Calculated properties

compound	space group	theory	modulus of rigidity [GPa]	tensile modulus [GPa]
CsNaSiAs2	Cmme	r²SCAN+rVV10	11	27
Au<sub>3</sub>LuO<sub>6</sub>	P3<sub>1</sub>21	r²SCAN	38	101
NiAl6TiO12	R-3	r²SCAN	134	338
Hf<sub>5</sub>RbN<sub>6</sub>	P6<sub>3</sub>/mmc	r²SCAN	116	288